First-principles data

1. ScAlN$_{2}$ (No. 160), neutral Sc vacancy (site 1 of 2), supercell size: 32 atoms: HSE06 calculated width of the largest electronic gap close to E$_{F}$ 1.363 eV, calculated highest occupied to lowest unoccupied eigenvalue gap 1.232 eV, net spin magnetization integrated over the cell 3 Bohr magnetons, largest local spin magnetic moment μ$_{spin}$ 0.680 Bohr magnetons